Calculated properties

isolated TiO2(112) slab of 6 cation layers cleaved from bulk anatase (I41/amd), after adsorption of 3 HF per 29 Å² on each of the two surfaces / r2SCAN+rVV10 (remark: not checked against measurements) / vertical distance from cation layer 1 to cation layer 2, counted from the surface and averaged over the upper and lower faces 2.330 Å / vertical distance from cation layer 2 to cation layer 3, counted from the surface and averaged over the upper and lower faces 2.339 Å / vertical distance from cation layer 3 to cation layer 4, counted from the surface and averaged over the upper and lower faces 2.331 Å
SiMe2(NMe2)2 adsorbed on bare Ti(0001), molecular adsorption, coverage 0.84 nm⁻² / vdW-DF2 (remark: the same calculation in r2SCAN+rVV10 missed its lab check; at best metastable, as a reacted form is lower in r2SCAN+rVV10) / adsorption energy E_ads (negative = exothermic) -1.05 eV
antipolar orthorhombic (Pbca) HfO2 with Gd on 6.25% of the cation sites, Ti on 3.12% of the cation sites and compensating vacancies on 1.56% of the O sites, stress-free, one quasi-random Hf29Gd2TiO63 cell / DFT-LDA (remark: not checked against measurements) / relative energy (polar Pca2_1 phase = 0) -13.4 meV per formula unit
Al2O3 on Al0.25Ga0.75N(0001), Al atom (bonded to 3 O at 1.78 to 1.88 Å and 1 N at 1.89 Å; 3.5 Å from the defect's centre; 0.9 Å into the amorphous Al2O3 from the interface at the N face (000-1) of Al0.25Ga0.75N) at an O vacancy (charge +2; 2.9 Å into the amorphous Al2O3 from the interface at the N face (000-1) of Al0.25Ga0.75N) in a stack / HSE06 ΔSCF (remark: atoms' shifts narrowly missed their lab check; one small model of the interface; the glass has partly ordered; includes a wider rearrangement of the stack; atoms move off their sites; the frozen core made Al's shifts 12% off in test molecules; includes this model's interface dipole) / ΔBE(Al 2p) vs. the interior average of defect-free Al0.25Ga0.75N 2.51 eV
amorphous In-Ga-Zn oxide (In:Ga:Zn = 10:1:1), O atom (bonded to 4 In; 2.68 Å from the defect) at an O vacancy holding two H (charge +2; as one H on metal and a hydroxyl; the missing O was bonded to 4 In; nearest metals In at 2.1 Å, In at 2.2 Å, In at 2.3 Å, In at 2.3 Å and In at 3.4 Å) / r2SCAN meta-GGA (remark: such values missed their lab check; a learned potential made the glass) / ¹⁷O quadrupolar coupling constant C_Q -2.03 MHz / η (EFG) 0.70
gaseous CF2ClCF2Cl⁺, doublet, much stretched, cation of: 1,2-dichlorotetrafluoroethane / ωB97X-D3(BJ) (remark: DFT may falsely share the charge between the ion's pieces) / Hirshfeld atomic charge of each Cl 0.22 e / Hirshfeld atomic charge of each C 0.22 e / Hirshfeld atomic charge of each F 0.03 e / spin population (Hirshfeld) of each chlorine atom 0.13 / spin population (Hirshfeld) of each carbon atom 0.23 / spin population (Hirshfeld) of each fluorine atom 0.07
decomposition of adsorbed SiH2OC(CH3)(CHC(CH3)(O)) to adsorbed acetylacetonate and adsorbed SiH2 on the silicon-terminated (011) surface of PtSi (indexed with b < a < c), acac: acetylacetonate / harmonic transition-state theory on rev-vdW-DF2 (remark: this method missed its lab check on barriers; a much lower path may exist) / log10 of the forward rate constant in s⁻¹ at 200 °C 1.7 / log10 of the forward rate constant in s⁻¹ at 300 °C 4.0 / log10 of the forward rate constant in s⁻¹ at 400 °C 5.6 / log10(k_rev/s⁻¹) at 300 °C, per site at unit coverages 6.1
ion-pair production in the gas phase (e + Sn(O)H → SnH⁺ + O⁻ + e) / PBE0-D3(BJ)//ωB97X-D3(BJ) (remark: not checked against measurements) / reaction threshold energy from thermochemistry at 0 K 9.55 eV
pristine TiN(100), ordered monolayer of the thiol C12H26S (R-SH → RS* + ½ H2, R = dodecyl), 4.48 molecules/nm², 2 per cell / BEEF-vdW on rev-vdW-DF2 geometries (remark: not checked against measurements) / per-molecule reaction energy ΔEr (from the uncoated surface and gaseous reactant, ΔEr < 0 favorable) -1.61 eV / bare-substrate work function 3.14 eV
OH⁺ + Hf(OH)2 + 2e⁻ fragmentation channel of gas-phase Hf(OH)3 under electron impact / B2GP-PLYP-D3(BJ)//ωB97X-D3(BJ) (remark: not checked against measurements) / reaction threshold energy from thermochemistry at 0 K 18.39 eV
Cl–H bond scission of HCl* to Cl* + H* over the Ni/Si termination of NiSi(111) / rev-vdW-DF2 / length of the breaking Cl-H bond in the transition state 1.40 Å / rigid-slab imaginary frequency at the first-order saddle point, given as a positive number 106 cm^-1 / net charge on the adsorbate at the saddle point (Bader partitioning) -0.11 e / ZPE correction to the forward barrier -0.04 eV
HfO2 (space group No. 29), substitutional aluminum impurity at the hafnium site / HSE06 hybrid DFT / dNN(Al–O) at q = +1 1.82 Å / aluminum displacement from the lattice site in the +1 charge state 0.44 Å / dNN(Al–O) at q = -1 1.90 Å / aluminum displacement from the lattice site in the -1 charge state 0.26 Å
H-passivated AlN(0001) (2×2) surface with N adatoms, reaction In(CH3)3(g) + H* → In(CH3)2* + CH4(g) (exchange with a surface group; the molecule's C atom bonds to the surface group's H atom, and the rest of the molecule stays on the surface) at a surface N adatom, 1.00 nm² supercell / transition-state theory on HSE06-D3(BJ)//r2SCAN+rVV10 (remark: not checked against measurements; a higher saddle may lie on the way) / log10(rate/s⁻¹) per free site from the gas at 1 Torr, 1100 °C -0.5 / log10(rate/s⁻¹) per free site from the gas at 1 Torr, 1350 °C -0.2 / log10(rate/s⁻¹) per free site from the gas at 1 Torr, 1600 °C 0.0 / log10 of the rate coefficient in s⁻¹ for crossing the barrier out of the adsorbed state at 1100 °C 7.4 / log10 of the rate coefficient in s⁻¹ for crossing the barrier out of the adsorbed state at 1350 °C 8.2 / log10 of the rate coefficient in s⁻¹ for crossing the barrier out of the adsorbed state at 1600 °C 8.8
amorphous In-Ga-Zn oxide (In:Ga:Zn = 1:4:1), H atom (neighbours Ga at 1.87 Å (which has 4 O); nearest O at 2.55 and 2.75 Å; H at 0.908 Å) at an O vacancy holding two H (charge +1; as H2; the missing O was bonded to 1 In and 2 Ga; nearest metals Ga at 2.1 Å, In at 2.5 Å, Ga at 2.6 Å, Ga at 2.9 Å and Ga at 3.4 Å) / r2SCAN meta-GGA (remark: not checked against measurements; a learned potential made the glass; this form is never the stable one in HSE06) / Fermi contact term of the ¹H hyperfine interaction 270 MHz / smallest-magnitude principal value of the ¹H hyperfine tensor 258 MHz / middle eigenvalue of the ¹H hyperfine matrix (ordered by magnitude) 259 MHz / largest-magnitude principal value of the ¹H hyperfine tensor 292 MHz
Si, tantalum interstitial defect, minimum-energy configuration at every charge state / HSE06 hybrid DFT / ε(0/-1) − E_VBM at ΔV/V = -1.5% (hydrostatic) 0.946 eV / ε(0/-1) − E_VBM at ΔV/V = +1.5% (hydrostatic) 0.996 eV / (0/-1) transition level above the valence band maximum under -2% biaxial (001) in-plane strain, for the lowest-energy orientation 0.856 eV / (0/-1) charge transition level above the VBM at -1% strain under uniaxial stress along [110], most favorable defect orientation 0.891 eV / (0/-1) charge transition level above the VBM at +1% strain under uniaxial stress along [110], most favorable defect orientation 0.947 eV
amorphous Si3N4 with 4.3×10¹⁴ cm⁻² NH2 and 4.3×10¹⁴ cm⁻² NH, tetraisopropoxohafnium adsorbed on a full inhibitor layer of acetic acid (bound by AcOH + NH2* → C2H3O2* + NH3; 4.3 per nm²), lateral cell area 1.16 nm², under 10 Pa of gas / transition-state theory on ωB97M-V//r2SCAN+rVV10 (remark: not checked against measurements; crowded by its periodic images; one patch of a glass that a learned potential made; the slab has a lower form; with estimated vibrations) / log10 θeq of the intact molecule at 250 °C, neglecting reactions -7.5
zincblende BN, substitutional silicon impurity at the boron site / DD-RSH-CAM (remark: a further charge may be stable; this method missed its lab check) / highest stable charge state 1 e / lowest value of q among the stable charge states -1 e
the gas-phase ion-pair formation e⁻ + IrF2(NH2) → IrF2⁻ + NH2⁺ + e⁻ / B2GP-PLYP-D3(BJ)//ωB97X-D3(BJ) (remark: not checked against measurements) / reaction threshold energy from thermochemistry at 0 K 11.11 eV
pair of neutral Ar and Mo atoms in vacuum, for the lowest state found, signed by the polarity of the molybdenum end / scalar-relativistic r2SCAN / μ at 0.25 Å separation 0.27 D / μ at 0.3 Å separation -0.28 D / μ at 0.35 Å separation -1.19 D / μ at 0.4 Å separation -0.04 D / μ at 0.45 Å separation -0.17 D / μ at 0.5 Å separation -0.47 D
low-density a-InGaZnO4 model with ρ = 5.24 g·cm⁻³, In atom (bonded to 5 O and 1 H; to 6 O without the defect; 1.86 Å from the defect) at interstitial H (charge -1; as H on metal; nearest metals Zn at 1.8 Å, In at 1.9 Å, In at 2.8 Å, Ga at 2.8 Å and In at 3.1 Å) / r2SCAN meta-GGA (remark: not checked against measurements; a learned potential made the glass; usually not the lowest form at this charge; without the cell's charged background, about 0.2 eV higher per unit of positive charge; with the core hole its sign may differ) / initial-state chemical shift of the In 1s binding energy from its mean in the defect-free film -0.25 eV / defect-induced initial-state shift in the In 1s binding energy of the same atom -0.29 eV
pair of neutral Sb and Os atoms in vacuum, state: lowest found, energy reference: free atoms / scalar-relativistic Hartree-Fock (remark: not checked against measurements; lacks spin-orbit coupling, which matters here) / E_int at R = 1.1 Å 202.4 eV / E_int at R = 1.2 Å 133.5 eV / E_int at R = 1.3 Å 89.12 eV / E_int at R = 1.4 Å 59.47 eV / E_int at R = 1.5 Å 40.05 eV / E_int at R = 1.6 Å 26.14 eV
amorphous InGaZnO_x (In/Ga/Zn molar ratio 1/3/6), Zn atom (bonded to 4 O at 1.91 to 2.05 Å) (the higher in coupling of 2 such), quenched structure 4, no defects / LAK on r2SCAN geometries (remark: such values missed their lab check; a learned potential made the glass) / ⁶⁷Zn C_Q 34.6 MHz
reaction Ta(N(CH3)2)* + H* → Ta* + HN(CH3)2* on Al-terminated Al3Ta(110) / harmonic transition-state theory on r2SCAN+rVV10//rev-vdW-DF2 (remark: the same calculation in rev-vdW-DF2 missed its lab check on barriers; the saddle is only one stage's, and another may be higher; DFT didn't follow the whole path) / log10 of the forward rate constant in s⁻¹ at 200 °C, per site at unit coverages -2.5 / log10 of the forward rate constant in s⁻¹ at 300 °C, per site at unit coverages 0.1 / log10 of the forward rate constant in s⁻¹ at 400 °C, per site at unit coverages 1.9 / log10(k_rev/s⁻¹) at 300 °C, per site at unit coverages 7.0
gaseous WI3, name: tungsten triiodide / ωB97M-V//ωB97X-D3(BJ) / multiplicity of the electronic ground state 4
ZrNi2Al5 (space group No. 139), (101)-oriented single crystal, current in the (101) plane at 90° to [010], completely diffuse boundary scattering at the surfaces / r2SCAN + a Boltzmann size-effect model (remark: not checked against measurements; its bulk resistivity comes from a calculation that missed its lab check) / film resistivity ρ at t = 5 nm, T = 295 K 63.8 micro-ohm cm / film resistivity ρ at t = 10 nm, T = 295 K 45.5 micro-ohm cm / film resistivity ρ at t = 20 nm, T = 295 K 35.4 micro-ohm cm
Ge(100)-(2×1):H, one H per surface dimer atom, reaction Ge-H* + HfCl4 → Ge-Cl* + HfHCl3 (ligand's swap with surface hydrogen), 1.28 nm² supercell / RPBE//r2SCAN+rVV10 (remark: not checked against measurements) / barrier height referenced to the adsorbed state 0.96 eV / ΔETS with reactants at infinite separation as reference 1.47 eV / activation energy of the reverse reaction starting from the adsorbed products 0.06 eV / ΔE‡_overall, largest rise from any state to a subsequent one, desorption step included 1.47 eV
gas-phase dissociation Mo(cod)(CO)3 → Mo(CO)3 + cod, cod: 1,5-cyclooctadiene / B2GP-PLYP-D3(BJ)//ωB97X-D3(BJ) (remark: not checked against measurements) / bond dissociation energy D_0 2.57 eV
perovskite SrTiO3 with 1 Zn for Ti and 2 Ta for Ti in 8 formula units, lowest arrangement found, stress-free, space group P1, pseudocubic axes a ≤ b ≤ c / DFT (PBEsol) (remark: not checked against measurements; the cell is polar, so this may be a frozen ferroelectric's response; omits the quantum motion that keeps real SrTiO3 non-polar; includes local shifts around the defects) / polarization estimated from nominal ionic charges 10.0 μC cm⁻²
gas-phase reaction Mo(OEt)5 → MoH(OEt)4 + MeCHO / r2SCAN-D4//PBE0-D3(BJ) (remark: not checked against measurements; the saddle lies below the separated products) / enthalpy of activation, ΔH‡, at T = 298 K for one step 172.5 kJ/mol
bixbyite In2O3, nitrogen interstitial defect, charge +1, spin 1, about C1 symmetry, nucleus: O with 4 In at 2.17 to 2.23 Å, 2.72 Å from the atom with the most spin / r2SCAN on HSE06 geometries (remark: in a test radical the isotropic part was over 25% off the all-electron value) / isotropic hyperfine interaction with the oxygen-17 nucleus -4.76 MHz / anisotropic part b of the ¹⁷O hyperfine interaction (A∥ = a_iso + 2b) -2.63 MHz
gaseous ZnCl(OPh), name: chloro(phenoxo)zinc / ωB97M-V//ωB97X-D3(BJ) / energy of the relaxed cation relative to the cation at the neutral geometry -0.29 eV / anion energy change on optimisation from the neutral molecule's geometry -1.07 eV
monoclinic ZrO2 (space group No. 14), hydrogen interstitial defect, in the q = +1 charge state / DFT (PBEsol) / dNN(H–O) 0.99 Å / spring constant for stretching between hydrogen and the closest oxygen atom 36.3 eV/Å² / 2nd shortest H-O interatomic distance around H 1.88 Å / bond-stretching force constant between hydrogen and its 2nd closest oxygen atom -1.1 eV/Å² / H–O distance (3rd nearest O atom) 2.25 Å / H–O bond-stretching force constant k (3rd closest O atom) -0.6 eV/Å²